First-principles data

| Formula | System | Theory | Remark | net Ru loading per cycle at T = 100 °C [atoms/nm²] | net Ru loading per cycle at T = 200 °C [atoms/nm²] | net Ru loading per cycle at T = 300 °C [atoms/nm²] | net Ru loading per cycle at T = 400 °C [atoms/nm²] |
|---|---|---|---|---|---|---|---|
| Ru thermal ALD process Ru(EtCp)2/N2H4 on Ru(0001) | doses: 10 Pa for 2 s then 100 Pa for 10 s, with 5 s purges | a mean-field microkinetic model on RPBE//rev-vdW-DF2 (worse than guessing on published processes) | this model missed its lab check; the model has no sink for the precursor's carbon, so any that stays limits growth; no growth of Ru; that may be false, as this functional puts deposition too far uphill | 0.00 | 0.00 | 0.00 | 0.00 |